Computed values

Task: estimate the HISS result for a (100)-oriented surface of orthorhombic ordered GaP0.6As0.4 in Imm2, orthorhombic (5.9 Å film).
Answer: electron affinity (EA) 4.74 eV

Q: What does LDA+U give for a (11-20)-oriented surface of ilmenite-type nickel titanate (5.0 Å film) (remark: not the ground state)?
A: The electron affinity (EA) is 4.67 eV.

Q: What does r2SCAN+D3(BJ)+SOC give for the (110) surface of SrAsH in P21/m (6.3 Å film)?
A: The electron affinity (EA) is 2.26 eV.

Q: What does mTASK give for a (100)-oriented surface of orthorhombic Al2BP3 in Imm2, orthorhombic (7.2 Å film)?
A: The electron affinity (EA) is 4.07 eV.

Task: estimate the HSE06 result for a (010)-oriented surface of monoclinic ordered InP0.5As0.5 in Cm, monoclinic (8.5 Å film).
Answer: electron affinity (EA) 3.78 eV

Q: What does r2SCAN give for a (010) film of Pb3Sn2Se5 (about 9 Å thick ({100} on the underlying cubic axes), with Ge for the outermost Sn)?
A: The electron affinity (EA) is 3.85 eV.

Q: What does rVV10 give for a two-dimensional crystal of monoclinic Al2S2Se in C2/m, monoclinic (4 layers)?
A: The electron affinity (EA) is 3.92 eV.

Q: What does GAM give for a (110)-oriented surface of orthorhombic ordered Hf0.5Ti0.5Se2 in Imma, orthorhombic (10.3 Å film)?
A: The electron affinity (EA) is 5.07 eV.

Task: estimate the r2SCAN result for a slab cut parallel to the (110) plane of aluminum selenide (about 7 Å thick, with S for the outermost Se).
Answer: electron affinity (EA) 3.58 eV

Q: What does r2SCAN give for a (100)-oriented surface of monoclinic MgZrTiO5 in C2/m, monoclinic (10.0 Å film)?
A: The electron affinity (EA) is 4.34 eV.

Q: What does HSEsol give for a sheet of InAsS3?
A: The electron affinity (EA) is 4.65 eV.

Task: estimate the r2SCAN result for a (010)-oriented surface of orthorhombic CsRbPdSe2 in Imm2, orthorhombic (7.6 Å film).
Answer: electron affinity (EA) 2.61 eV

Q: What does LDA give for the (10-10) surface of Zn3Se2Te in P63mc (7.1 Å film)?
A: The electron affinity (EA) is 3.84 eV.

Task: estimate the r2SCAN result for a (10-10)-oriented surface of hexagonal Al3PAs2 in P63mc, hexagonal (6.9 Å film).
Answer: electron affinity (EA) 3.73 eV

Q: What does PBEsol give for the (100) surface of ZnGeO3 in Pnma (10.1 Å film)?
A: The electron affinity (EA) is 5.18 eV.

Q: What does HSE12+SOC give for a two-dimensional crystal of molybdenum ditelluride?
A: The electron affinity (EA) is 3.59 eV.

Task: estimate the HSE06 result for a (100)-oriented surface of tetragonal Sr4PbSe5 in I4/m, tetragonal (14.7 Å film).
Answer: electron affinity (EA) 2.12 eV

Q: What does sX-LDA give for the (010) surface of Pb2HgO2Cl2 in C2/m (3.9 Å film)?
A: The electron affinity (EA) is 3.12 eV.

Q: What does HISS give for a two-dimensional crystal of monoclinic Sb3AsSe6 in P21/m, monoclinic (2 layers)?
A: The electron affinity (EA) is 4.34 eV.

Task: estimate the HSEsol result for a (100)-oriented surface of orthorhombic YWN3 in Ama2, orthorhombic (5.6 Å film).
Answer: electron affinity (EA) 2.29 eV

Q: What does HSE06 give for a (110)-oriented surface of tetragonal cadmium selenide in P42/mnm, tetragonal (7.9 Å film)?
A: The electron affinity (EA) is 4.15 eV.
Measurements on CdSe (hexagonal, P63mc) find an electron affinity of 4.95 eV.

Q: What does r2SCAN give for a (11-20)-oriented surface of trigonal PbRuTeO6 in P312, trigonal (5.3 Å film)?
A: The electron affinity (EA) is 5.33 eV.

Q: What does optB88-vdW give for a (100)-oriented surface of tetragonal In2Ga2BAs5 in I-4m2, tetragonal (7.9 Å film)?
A: The electron affinity (EA) is 4.28 eV.

Task: estimate the HSE06 result for a slab cut parallel to the (010) plane of Ag2PdF4 (about 9 Å thick (on the ordered crystal's own axes), with Br for the outermost F).
Answer: electron affinity (EA) 4.00 eV

Task: estimate the HISS result for a two-dimensional crystal of V2CdBr6.
Answer: electron affinity (EA) 2.88 eV

Q: What does HISS give for a (110)-oriented surface of orthorhombic Rb2RhCo2S4 in Fmmm, orthorhombic (4.9 Å film)?
A: The electron affinity (EA) is 2.25 eV.

Q: What does r2SCAN+D3(BJ) give for a two-dimensional crystal of rhombohedral titanium disulfide in R3m, rhombohedral (5 layers) (remark: doubtful)?
A: The electron affinity (EA) is 6.05 eV.

Q: What does PBEsol+D3 give for I substituting for Br in a sheet of C3NH5Br (25% I) (remark: doubtful)?
A: The electron affinity (EA) is 3.17 eV.

Task: estimate the HSE06 result for a (100)-oriented surface of tetragonal AlBAs2 in P-4m2, tetragonal (9.1 Å film).
Answer: electron affinity (EA) 4.44 eV

Q: What does HSE06 give for a (010)-oriented surface of monoclinic ordered In0.5Ga0.5P0.5Sb0.5 in Cm, monoclinic (6.3 Å film)?
A: The electron affinity (EA) is 4.47 eV.

Q: What does rev-vdW-DF2 give for a two-dimensional crystal of rhombohedral Ge2O3 in R-3, rhombohedral (1 layer)?
A: The electron affinity (EA) is 2.45 eV.

Q: What does HSE06 give for a (111)-oriented surface of cubic platinum(II,IV) oxide in Pm-3n, cubic (4.8 Å film) (remark: doubtful)?
A: The electron affinity (EA) is 5.59 eV.